t-phase Hf₀.₅Zr₀.₅O₂ (P42/nmc) with 3.12% Sr (cation-site basis) and 1.56% compensating O vacancies (O-site basis), lattice-matched to the polar phase's (111) plane under +1% biaxial strain, own minimum-energy orientation, cation disorder from a single Zr₁₆Hf₁₅SrO₆₃ SQS
functional: DFT-LDA
remark: not checked against measurements; the tetragonal cell is distorted, and is tetragonal only on average
smallest pseudocubic lattice constant: 5.048 angstrom
second-longest pseudocubic lattice parameter: 5.048 angstrom
longest edge of the pseudocubic cell: 5.135 angstrom

monoclinic (P21/c) ZrO2 with Fe on 18.8% of the cation sites and compensating vacancies on 4.69% of the O sites, stress-free, one quasi-random Zr26Fe6O61 cell
functional: DFT-LDA
remark: not checked against measurements; an electronic state is unsure
smallest pseudocubic lattice constant: 5.077 angstrom
second-longest pseudocubic lattice parameter: 5.108 angstrom
longest edge of the pseudocubic cell: 5.238 angstrom

antipolar orthorhombic (Pbca) HfO2 with Ba on 3.12% of the cation sites and compensating vacancies on 1.56% of the O sites, clamped to the polar phase's (111) plane at +3% biaxial strain, in its own lowest orientation, one quasi-random Hf31BaO63 cell
functional: DFT (PBEsol)
remark: not checked against measurements
smallest pseudocubic lattice constant: 5.086 angstrom
second-longest pseudocubic lattice parameter: 5.131 angstrom
longest edge of the pseudocubic cell: 5.306 angstrom

polar orthorhombic (Pca21) Hf0.5Zr0.5O2 with Si on 6.25% of the cation sites, clamped to the polar phase's (001) plane at 0% biaxial strain, in its own lowest orientation, one quasi-random Hf15Zr15Si2O64 cell
functional: r2SCAN meta-GGA
remark: not checked against measurements
smallest pseudocubic lattice constant: 5.034 angstrom
second-longest pseudocubic lattice parameter: 5.042 angstrom
longest edge of the pseudocubic cell: 5.320 angstrom

antipolar o-ZrO₂ (Pbca) containing 6.25% Y and 3.12% Si on a cation basis plus compensating V_O on 1.56% of the O sublattice, stress-free, Zr₂₉Y₂SiO₆₃ SQS supercell, one configuration
functional: DFT (PBEsol)
remark: not checked against measurements
smallest pseudocubic lattice constant: 5.042 angstrom
second-longest pseudocubic lattice parameter: 5.092 angstrom
longest edge of the pseudocubic cell: 5.242 angstrom

(In, Ta) co-doped monoclinic HfO₂ (P21/c) with 6.25% In and 6.25% Ta on the cation sites, stress-free, Hf₂₈In₂Ta₂O₆₄ SQS supercell, one configuration
functional: DFT-LDA
remark: not checked against measurements
smallest pseudocubic lattice constant: 5.046 angstrom
second-longest pseudocubic lattice parameter: 5.140 angstrom
longest edge of the pseudocubic cell: 5.213 angstrom

t-phase Hf₀.₅Zr₀.₅O₂ (P42/nmc) with 12.5% Ga (cation-site basis) and 3.12% compensating O vacancies (O-site basis), lattice-matched to the polar phase's (111) plane under +2% biaxial strain, own minimum-energy orientation, cation disorder from a single Hf₁₄Zr₁₄Ga₄O₆₂ SQS
functional: DFT (PBEsol)
remark: not checked against measurements; the tetragonal cell is distorted, and is tetragonal only on average
smallest pseudocubic lattice constant: 5.082 angstrom
second-longest pseudocubic lattice parameter: 5.083 angstrom
longest edge of the pseudocubic cell: 5.211 angstrom

antipolar o-Hf₀.₅Zr₀.₅O₂ (Pbca) containing 3.12% Y and 3.12% Gd on a cation basis plus compensating V_O on 1.56% of the O sublattice, stress-free, Hf₁₅Zr₁₅YGdO₆₃ SQS supercell, one configuration
functional: DFT (PBEsol)
remark: not checked against measurements
smallest pseudocubic lattice constant: 5.024 angstrom
second-longest pseudocubic lattice parameter: 5.088 angstrom
longest edge of the pseudocubic cell: 5.247 angstrom

(Ge, Ti) co-doped monoclinic ZrO₂ (P21/c) with 3.12% Ge and 3.12% Ti on the cation sites, stress-free, Zr₃₀GeTiO₆₄ SQS supercell, one configuration
functional: HSE06 hybrid DFT
remark: not checked against measurements
smallest pseudocubic lattice constant: 5.133 angstrom
second-longest pseudocubic lattice parameter: 5.157 angstrom
longest edge of the pseudocubic cell: 5.338 angstrom

tetragonal (P42/nmc) HfO2 with Y on 12.5% of the cation sites and compensating vacancies on 3.12% of the O sites, with the dopants clustered on neighbouring sites, Hf₂₈Y₄O₆₂ cell at its equilibrium lattice parameters
functional: r2SCAN meta-GGA
remark: not checked against measurements; the tetragonal cell is distorted, and is tetragonal only on average
smallest pseudocubic lattice constant: 5.093 angstrom
second-longest pseudocubic lattice parameter: 5.117 angstrom
longest edge of the pseudocubic cell: 5.193 angstrom

tetragonal (P42/nmc) ZrO2 with Y on 6.25% of the cation sites and compensating vacancies on 1.56% of the O sites, stress-free, one quasi-random Zr30Y2O63 cell
functional: r2SCAN+rVV10
smallest pseudocubic lattice constant: 5.097 angstrom
second-longest pseudocubic lattice parameter: 5.103 angstrom
longest edge of the pseudocubic cell: 5.181 angstrom

P42/nmc-phase ZrO₂ with 6.25% Ge cation substitution and uncompensated vacancies on 3.12% of the O sites, stress-free, Zr₃₀Ge₂O₆₂ SQS supercell, one configuration
functional: DFT (PBEsol)
remark: not checked against measurements
smallest pseudocubic lattice constant: 5.071 angstrom
second-longest pseudocubic lattice parameter: 5.073 angstrom
longest edge of the pseudocubic cell: 5.169 angstrom